We ran LAK on r2SCAN geometries on a Zn atom (bonded to 4 O; 2.77 Å from the defect) at interstitial H (charge -1; as a hydroxyl; nearest metals In at 2.5 Å, In at 2.7 Å, Zn at 2.8 Å, In at 2.8 Å and In at 3.1 Å) in low-density amorphous InGaZnO4 (5.24 g/cm³) (remark: such values missed their lab check; a learned potential made the glass; metals trap two of the electrons, and in HSE06 such forms are almost never as stable as charge +1; includes a lasting rearrangement of the glass; the sign means little, as η is near 1) and found that its ⁶⁷Zn NMR quadrupolar coupling parameter C_Q is -25.7 MHz.